Calculations on orthorhombic In₂NiY (space group Cmcm) with r2SCAN yield a shear modulus of 47 GPa and a Young's modulus (Y) of 119 GPa.
With r²SCAN+rVV10, we obtain for monoclinic ThBaTe₄ (space group C2/m) a shear modulus of 22.6 GPa and a Young's modulus (Y) of 57 GPa.
Calculations on olivine-type Ca₂SiS₄ with r2SCAN yield a shear modulus of 21 GPa and a Young's modulus (Y) of 54 GPa.
Calculations on Nb2GaC MAX phase (space group P63/mmc) with r2SCAN yield a shear modulus of 112 GPa and a Young's modulus (Y) of 280 GPa.
With r2SCAN, we obtain for tetragonal Sn₃PdSr (space group I4mm) a shear modulus of 20 GPa and a Young's modulus (Y) of 53.7 GPa.
Calculations on BaNi12B6 (space group R-3m) with r2SCAN yield a shear modulus of 98.2 GPa and a Young's modulus (Y) of 248 GPa.
With r2SCAN, we obtain for Cs2MgH4 (space group I4/mmm) a shear modulus of 12 GPa and a Young's modulus (Y) of 29 GPa.
Calculations on monoclinic ScY₅N₆ (space group C2/m) with r²SCAN+rVV10 yield a shear modulus of 134 GPa and a Young's modulus (Y) of 321 GPa.
Calculations on trigonal AlMoGe (space group P3₂12) with r2SCAN yield a shear modulus of 121 GPa and a Young's modulus (Y) of 296 GPa.
With r2SCAN, we obtain for tetragonal Bi₂WTi₄ (space group I4/mcm) a shear modulus of 47 GPa and a Young's modulus (Y) of 117 GPa.
Calculations on tetragonal Cu₂SrGeS₄ (space group I-42m) with r2SCAN yield a shear modulus of 20 GPa and a Young's modulus (Y) of 55 GPa.
With r2SCAN, we obtain for cubic AuFe₄Nb (space group F-43m) a shear modulus of 75.7 GPa and a Young's modulus (Y) of 196 GPa.
Calculations on rhombohedral ScGeSe₃ (space group R-3) with r2SCAN yield a shear modulus of 15 GPa and a Young's modulus (Y) of 37 GPa.
With r2SCAN, we obtain for tetragonal Fe₄Mo₄Si₇ (space group I4/mmm) a shear modulus of 120 GPa and a Young's modulus (Y) of 303 GPa.
Calculations on orthorhombic V₃CSb (space group Cmcm) with r2SCAN yield a shear modulus of 78 GPa and a Young's modulus (Y) of 194 GPa.
Calculations on monoclinic CoZr₂Si₂ (space group C2/m) with r2SCAN yield a shear modulus of 106 GPa and a Young's modulus (Y) of 261 GPa.